{"compound": "yttrium gallium aluminum phosphide YGa₂AlP₄", "space_group": "Pm, monoclinic", "method": "HSE06@PBE", "theoretical minimum direct band gap [eV]": 1.857}
{"compound": "ordered Mg₀.₂₅Cd₀.₅Zn₀.₂₅O", "space_group": "P3m1, trigonal", "system": "-4.5% biaxial (0001) strain at constant perpendicular cell length", "method": "HSEsol", "theoretical minimum direct band gap [eV]": 1.213}